DFT results

crystal, space group, case, functional, remark, result, measured
trigonal C3Nb2SiV2, P3m1, -, PET-OMat-S (machine-learned potential), -, elastic constant C44 166.0 GPa; Poisson's ratio (Hill average) 0.244, -
orthorhombic CuPt2(010) slab, Cmcm, 11.5 Å film, rev-vdW-DF2, -, work function 5.58 eV, -
KGdTe2, R-3m, -, DD-r²SCANH, -, largest spin moment on one atom 7.078 μB, -
hexagonal MgPbSSe, P-6m2, -, r2SCAN meta-GGA, -, lattice constant a 3.951 Å; lattice constant c 13.94 Å, -
tetragonal ordered W0.5Mo0.5Ge2(110) slab, P4/mmm, 11.7 Å film, HSEsol, -, density of states within about 0.2 eV of the Fermi level 0.440 states/eV per atom, -
tetragonal MoTa2(110) slab, I4/mmm, 6.8 Å film, r²SCAN+SOC, doubtful: it includes the strain energy of another functional's geometry, surface energy 2.83 J/m2, -
tetragonal GaNaO2(110) slab, I-42d, 5.5 Å film, SevenNet-0 (machine-learned potential), -, surface energy 1.01 J/m2, -
trigonal Ba3Cu4P4, P-3m1, "As-for-P substitution (3-fold site), 1 in 12", GGA-PBEsol, -, substitution energy 0.13 eV, -
hexagonal TeZn, P6422, "Pb-for-Zn substitution, 1 in 12", r²SCAN+rVV10, doubtful, substitution energy 0.78 eV, -
monoclinic CNSc4Se2, P2/m, "neutral N-on-C antisite, 32-atom cell, from the pure elements", GGA-PBEsol, -, formation energy -2.21 eV, -
tetragonal MnSc2Si2Ti(001) slab, P-4m2, 7.0 Å film, DFT-LDA, doubtful: it includes the strain energy of another functional's geometry, surface energy 1.29 J/m2, -
orthorhombic CsHgLiSe2, Cmme, "Cu-for-Hg substitution, 1 in 6", r2SCAN meta-GGA, -, net spin moment of the cell 1 μB; largest spin moment on one atom 0.241 μB, -
Rh2CuAl, P4/mmm, -, HSE06 hybrid DFT, -, density of states within about 0.4 eV of the Fermi level 0.590 states/eV per atom, -
TiSi, Cmmm, "(010) surface, 8.3 Å film", PET-OMat-S (machine-learned potential), -, surface energy 1.03 J/m2, -
FeSi2, Cmce, -, GGA-PBEsol, -, formation energy -0.56 eV/atom, formation enthalpy = -81.6 kJ/mol (298 K)
monoclinic Cu2F6La(110) slab, C2/m, 7.4 Å film, HISS, -, net magnetic moment 0.11 μB/atom, -
SnGeO3, P21/c, "sheet, 1 layer", rVV10, -, hole mass (harmonic mean over directions) 1.126 m_e, -
trigonal Ag2Al4CuIr, P3m1, -, r2SCAN meta-GGA, -, density of states within about 0.2 eV of the Fermi level 0.223 states/eV per atom, -
InGeGaTe3, P3m1, -, GGA-PBEsol, -, density of states within about 0.2 eV of the Fermi level 0.433 states/eV per atom, -
Zr3TaSe8, R-3m, "sheet, 2 layers", mBEEF, -, density of states within about 0.2 eV of the Fermi level 0.366 states/eV per atom, -
orthorhombic Au4Pd3, Immm, -, HSE06 hybrid DFT, -, formation energy -0.14 eV/atom, -
monoclinic I5Nb, P21/c, "Se-for-I substitution (site 2 of 5), 1 in 20", HSE06+D3(BJ), -, calculated widest gap near the Fermi level 0.641 eV; calculated gap between filled and empty levels 0.000 eV, undoped I5Nb (phase not stated): band gap = 1.0 eV
rhombohedral HgO2Sr, R-3m, -, PBEsol+D3(BJ), -, calculated widest gap near the Fermi level 2.124 eV; calculated gap between filled and empty levels 2.124 eV, -
tetragonal CrHf2In(110) slab, P4/mmm, 6.9 Å film, PBEsol+SOC, -, surface energy 1.93 J/m2, -